First-principles data

| Crystal | Case | Method | Remark | Result |
|---|---|---|---|---|
| dimerized Ge(100)-(2×1) with one terminal Ge-H bond per dimer atom | etch step (*Ge)GeF3 + H2O(g) → *GeH + GeF3(OH)(g) (H2O breaking the last Ge-Ge back bond; once the site has reacted with 2 HF), 1.28 nm² cell | r2SCAN+rVV10 | may include the relief of strain in an etched pit | change in supercell dipole along the outward surface normal, from the pre-reaction surface to the post-reaction surface free of gaseous products 0.38 e Å |
| H-passivated Si(001)-2×1 | reaction GeH3(g) + H* → GeH4(g) (abstraction by a radical) at a surface Si atom, 2.36 nm² cell | r2SCAN+rVV10 | - | outward dipole moment of the cell at the transition state relative to the unreacted surface -0.01 e Å; Hirshfeld charge on the reacting Si atom in the transition state 0.06 e; Hirshfeld charge on the reacting H atom in the transition state -0.08 e; Hirshfeld charge on the reacting Ge atom in the transition state 0.21 e; Δμ⊥ per cell after the step vs. the surface before it (positive outward, any gas product removed) -0.01 e Å |
| bare amorphous InGaZnO4 | reaction H2 → H* + H* (dissociative adsorption), 1.16 nm² cell | r2SCAN+rVV10 | a product with both H on O may be much lower; one patch of a glass that a learned potential made | change in the cell's outward dipole (with the products adsorbed, from the surface before the step) 0.30 e Å |
| (101) surface of α-cristobalite SiO2 with a single-silanol density of 4.9 nm⁻² | etch step (*CH2)(*O)2SiF + H2O(g) → (*CH2)(*O)SiF(OH) + *OH (H2O breaking the Si-O back bond; CH2 in place of one of the site's O neighbours), 1.63 nm² cell | r2SCAN+rVV10 | - | change in surface-normal dipole per cell with products adsorbed vs. the pre-reaction surface (outward positive) 0.24 e Å |
| clean AlN(11-20) surface | neutral Ga atom on Al's site, 1.07 nm² cell | r2SCAN+rVV10 | - | change in the cell's outward dipole (with Ga in the top atomic layer, from the slab with Ga in the fifth atomic layer) -0.02 e Å; change in the cell's outward dipole (with Ga in the second atomic layer, from the slab with Ga in the fifth atomic layer) 0.02 e Å; change in the cell's outward dipole (with Ga in the third atomic layer, from the slab with Ga in the fifth atomic layer) 0.00 e Å; change in the cell's outward dipole (with Ga in the fourth atomic layer, from the slab with Ga in the fifth atomic layer) 0.02 e Å |
| monolayer MoS2, with one top S in 16 missing | etch step Br2(g) → Br (held as an anion, near the surface but with no covalent bond to it) + Br (on 3 Mo) (Br2 breaking its Br-Br bond), 1.40 nm² cell | r2SCAN+rVV10 | - | change in surface-normal dipole per cell with products adsorbed vs. the pre-reaction surface (outward positive) -0.68 e Å |
| β-Si3N4(0001) with 6.0 NH2 and 6.0 NH per nm² | etch step (*N)2(*NH)Si(OH) + H2O(g) → (*N)2Si(OH)2···*NH2 (H2O adding across the Si-N back bond (to *NH)), 1.50 nm² cell | r2SCAN+rVV10 | - | change in surface-normal dipole per cell with products adsorbed vs. the pre-reaction surface (outward positive) 0.05 e Å |
| AlN(10-10) with each topmost Al capped by one NH2 and each topmost N by one H | etch step *Al + *NH2 + HF(g) + HF(g) → *Al-F + HF(g) + NH3(g) (HF turning NH2 into NH3, with a second HF as the proton's relay), 0.93 nm² cell | r2SCAN+rVV10 | the saddle covers only a later part of the step | outward dipole moment of the cell at the TS relative to the unreacted surface -0.17 e Å |
| Si0.5Ge0.5(100)-(2×1):Cl (one Cl per dimer atom) | etch step (*Si)GeCl3 → *SiCl + GeCl2(g) (GeCl2 leaving; once the site has reacted with 2 HCl), at the Ge that starts bonded to Cl at 2.15, Cl at 2.16, Cl at 2.16 and Si at 2.45 Å, whose 2.16 Å bond breaks, whose 2.45 Å bond breaks, 1.22 nm² cell | r2SCAN+rVV10 | includes the strain of a crowded layer; may include the relief of strain in an etched pit; one random arrangement of the alloy | change in supercell dipole along the outward surface normal, from the pre-reaction surface to the post-reaction surface free of gaseous products 0.06 e Å |
| bare MgO(100) | etch step CF3I(g) → CF3 (on 2 Mg and 1 O) + I (on 2 Mg) (CF3I breaking its C-I bond), 1.41 nm² cell | r2SCAN+rVV10 | - | change in surface-normal dipole per cell with products adsorbed vs. the pre-reaction surface (outward positive) -1.14 e Å |
| otherwise H-covered 4H-SiC(0001) | reaction SiH3* + H* → SiH2* + H2(g) (elimination from an adsorbed fragment; the group's H leaves with the other site's H, and its Si atom bonds to that site) at two neighbouring top atoms (Si-SiH3 and Si-H), 0.98 nm² cell | r2SCAN+rVV10 | - | outward dipole moment of the cell at the transition state relative to the unreacted surface -0.01 e Å; Δμ⊥ per cell after the step vs. the surface before it (positive outward, any gas product removed) 0.04 e Å |
| (2 × 2) reconstruction of H-covered InP(001) | reaction P2(g) → P2* (adsorption of a growth species), one H on each dimer, 1.39 nm² cell | r2SCAN+rVV10 | - | change in the cell's outward dipole (with the molecule adsorbed, from the slab before adsorption) -0.10 e Å |
| H-terminated 4H-SiC(000-1) | neutral As atom on Si's site, 0.98 nm² cell | r2SCAN+rVV10 | a state is metallic, and so sensitive to the k-mesh; a structure isn't fully relaxed | change in the cell's outward dipole (with As in the second atomic layer, from the slab with As in the sixth atomic layer) 0.42 e Å |
| fluorinated β-Ga2O3(010), with 2.9 terminal F and 8.7 bridging F per nm² | etch step HCl(g) → Cl (on 1 Ga) + H (on 1 F) (HCl splitting its H-Cl bond, starting over Ga and O), 1.37 nm² cell | r2SCAN+rVV10 | the path only exchanges a proton, and ends with the molecule whole; the surface is metastable, as it has a lower form | outward dipole moment of the cell at the TS relative to the unreacted surface 0.19 e Å; change in surface-normal dipole per cell with products adsorbed vs. the pre-reaction surface (outward positive) 0.23 e Å |
| a-Si2N2O with coverages of 1.7 nm⁻² for NH2, 3.4 nm⁻² for OH and 3.4 nm⁻² for NH | etch step (*NH)2(*O)SiF + HF(g) → (*NH)2SiF2 + *OH (HF breaking the Si-O back bond), at the Si that starts bonded to F at 1.59, O at 1.64, N at 1.69 and N at 1.71 Å, whose 1.64 Å bond breaks, 1.18 nm² cell | r2SCAN+rVV10 | its edge-sharing tetrahedra may be unusually reactive; one patch of a glass that a learned potential made; one site of one small amorphous model; the surface is metastable, as it has a lower form | change in surface-normal dipole per cell with products adsorbed vs. the pre-reaction surface (outward positive) -0.25 e Å |
| hydroxylated monoclinic ZrO2(-111), with 4.5 bridging OH per nm² | reaction O-H* + WF6 → O-WF5* + HF (first ligand exchange), 1.33 nm² cell | r2SCAN+rVV10 | other bonds change too | outward dipole moment of the cell at the transition state relative to the unreacted surface -0.67 e Å |